compound; system; method; remark; electron-impact ionization rate coefficient (Maxwellian electrons, kT = 2 eV) [m³/s]; electron-impact ionization rate coefficient (Maxwellian electrons, kT = 3 eV) [m³/s]; electron-impact ionization rate coefficient (Maxwellian electrons, kT = 5 eV) [m³/s]; electron-impact ionization rate coefficient (Maxwellian electrons, kT = 10 eV) [m³/s]
gaseous Hf(NCO)4; name: tetrakis(isocyanato)hafnium; binary-encounter-Bethe (BEB) theory on Hartree-Fock orbitals with an ωB97M-V threshold; "not checked against measurements; Hartree-Fock's electronic state may differ from DFT's"; 1.9e-16; 1.9e-15; 1.6e-14; 9.8e-14
gaseous Hf(NMe2)3(OEt); name: tris(dimethylamido)(ethoxo)hafnium; binary-encounter-Bethe (BEB) theory on Hartree-Fock orbitals with an ωB97M-V threshold; "not checked against measurements; Hartree-Fock's electronic state may differ from DFT's"; 1e-15; 7.1e-15; 4.3e-14; 2.3e-13
gaseous Cu(O2CH); name: (formato)copper; binary-encounter-Bethe (BEB) theory on Hartree-Fock orbitals with an ωB97M-V threshold; "not checked against measurements; its ionization threshold is unsure; Hartree-Fock's electronic state may differ from DFT's"; 1.3e-16; 1.1e-15; 7.6e-15; 4.3e-14
gaseous AlH2(OSiH3); name: dihydrido(siloxo)aluminium; binary-encounter-Bethe (BEB) theory on Hartree-Fock orbitals with an ωB97M-V threshold; not checked against measurements; 1.7e-16; 1.6e-15; 1.2e-14; 6.3e-14
gaseous Re(OMe); name: methoxorhenium; binary-encounter-Bethe (BEB) theory on Hartree-Fock orbitals with an ωB97M-V threshold; "not checked against measurements; Hartree-Fock's electronic state may differ from DFT's"; 7.1e-16; 3.9e-15; 1.9e-14; 7.9e-14
gaseous PhNHMe; name: N-methylaniline; binary-encounter-Bethe (BEB) theory on Hartree-Fock orbitals with an ωB97M-V threshold; not checked against measurements; 8.9e-16; 5.2e-15; 2.7e-14; 1.3e-13
gaseous Ir(CO)(PMe3); name: carbonyl(trimethylphosphine)iridium; binary-encounter-Bethe (BEB) theory on Hartree-Fock orbitals with an ωB97M-V threshold; "not checked against measurements; Hartree-Fock's electronic state may differ from DFT's"; 1.1e-15; 6.6e-15; 3.4e-14; 1.6e-13
gaseous Zr(MeCp); name: (methylcyclopentadienyl)zirconium; binary-encounter-Bethe (BEB) theory on Hartree-Fock orbitals with an ωB97M-V threshold; "not checked against measurements; Hartree-Fock's electronic state may differ from DFT's; a ground state's spin is unsure"; 4.4e-15; 1.6e-14; 5.5e-14; 1.9e-13
gaseous BiI2; name: bismuth diiodide; binary-encounter-Bethe (BEB) theory on Hartree-Fock orbitals with an ωB97M-V threshold; not checked against measurements; 1.1e-15; 7.3e-15; 3.7e-14; 1.5e-13
gaseous SiMe3(NH2); name: aminotrimethylsilane; binary-encounter-Bethe (BEB) theory on Hartree-Fock orbitals with an ωB97M-V threshold; not checked against measurements; 2.9e-16; 2.5e-15; 1.7e-14; 9.6e-14
gaseous Hf(O)H; name: hydridooxohafnium; binary-encounter-Bethe (BEB) theory on Hartree-Fock orbitals with an ωB97M-V threshold; "not checked against measurements; Hartree-Fock's electronic state may differ from DFT's"; 5.9e-16; 3.2e-15; 1.5e-14; 6e-14
gaseous SiEtF3; name: ethyltrifluorosilane; binary-encounter-Bethe (BEB) theory on Hartree-Fock orbitals with an ωB97M-V threshold; not checked against measurements; 5e-17; 6.5e-16; 6.3e-15; 4.6e-14